Computed values

At the r²SCAN level, K2CeUO6 (space group Fm-3m) shows an average net Bader charge per K atom of 0.86 e, an average net Bader charge per Ce atom of 2.39 e, an average net Bader charge per U atom of 2.98 e and an average net Bader charge per O atom of -1.18 e.
At the r²SCAN level, TiFeZn (space group I4mm) shows an average net Bader charge per Ti atom of 1.20 e, an average net Bader charge per Fe atom of -0.66 e and an average net Bader charge per Zn atom of -0.55 e.
According to r²SCAN, Ta4GaGe (space group P4/mcc) has an average net Bader charge per Ta atom of 0.63 e, an average net Bader charge per Ga atom of -1.18 e and an average net Bader charge per Ge atom of -1.34 e.
According to r²SCAN, Dy4O4(BO3)Cl (space group P21/c) has an average net Bader charge per Dy atom of 2.20 e, an average net Bader charge per B atom of 2.41 e, an average net Bader charge per O atom of -1.49 e and an average net Bader charge per Cl atom of -0.80 e.
At the r²SCAN level, DyRhIn5 (space group P4/mmm) shows an average net Bader charge per Dy atom of 1.36 e, an average net Bader charge per Rh atom of -0.99 e and an average net Bader charge per In atom of -0.08 e.
At the r²SCAN level, Ba5AuIn4 (space group P4/mmm) shows an average net Bader charge per Ba atom of 1.13 e, an average net Bader charge per Au atom of -1.27 e and an average net Bader charge per In atom of -1.10 e.
According to r²SCAN, Ca3CuZn2 (space group Pnma) has an average net Bader charge per Ca atom of 1.30 e, an average net Bader charge per Cu atom of -1.11 e and an average net Bader charge per Zn atom of -1.40 e.
According to r²SCAN, TlHg3F7 (space group C2/m) has an average net Bader charge per Tl atom of 0.93 e, an average net Bader charge per Hg atom of 1.33 e and an average net Bader charge per F atom of -0.70 e.
According to r2SCAN+rVV10, Fr2USe4 (space group I4/mmm) has an average net Bader charge per Fr atom of 0.81 e, an average net Bader charge per U atom of 1.97 e and an average net Bader charge per Se atom of -0.90 e.
At the r²SCAN level, NbRhP (space group Pnma) shows an average net Bader charge per Nb atom of 1.29 e, an average net Bader charge per Rh atom of -0.49 e and an average net Bader charge per P atom of -0.81 e.
At the r²SCAN level, Li3Ca2TaSe6 (space group C2/m) shows an average net Bader charge per Li atom of 0.90 e, an average net Bader charge per Ca atom of 1.48 e, an average net Bader charge per Ta atom of 2.06 e and an average net Bader charge per Se atom of -1.29 e.
According to r2SCAN+rVV10, RbLuCdTe3 (space group Cmcm) has an average net Bader charge per Rb atom of 0.80 e, an average net Bader charge per Lu atom of 1.83 e, an average net Bader charge per Cd atom of 0.47 e and an average net Bader charge per Te atom of -1.04 e.